DFT results

## orthorhombic B3 N2 P1 in C222
HISS results
calculated largest energy gap near the Fermi level: 3.054 eV
calculated highest occupied to lowest unoccupied eigenvalue gap: 3.054 eV

## hexagonal Ge2 Pd1 Y3 Zn3 (10-10) surface in P-62m, 5.9 Å film
DFT-r2SCAN results
density of states within about 0.2 eV of the Fermi energy: 0.570 states/eV per atom

## monoclinic Al1 Mn1 Te4 in P2/m, atomically thin sheet, 1 layer
PBEsol+DMFT results
maximum PM-phase persistent d-shell moment: 3.213 μB
maximum instantaneous local moment of a d shell: 3.422 μB

## triclinic N3 Zr4 in P-1, point defect Ti_Zr (5-fold site), 1 in 16
r2SCAN+SOC results
remark: doubtful: it includes the strain energy of another functional's geometry
ΔE_sub: 0.36 eV

## cubic Mg2 Pb1 in Fm-3m, point defect Ag_Mg, 1 in 16
DFT-HSE06 results
density of states within about 0.4 eV of the Fermi energy: 0.126 states/eV per atom

## hexagonal Al1 In1 Sc1 in P-6m2
N12 results
average volume per atom: 20.0 Å³ per atom

## tetragonal As1 Ca1 Cu1 F1 in P4/nmm
MS-PBEl results
density of states within about 0.4 eV of the Fermi energy: 0.356 states/eV per atom

## monoclinic C2 N1 Si3 W6 in P2
DFT-r2SCAN results
average volume per atom: 13.0 Å³ per atom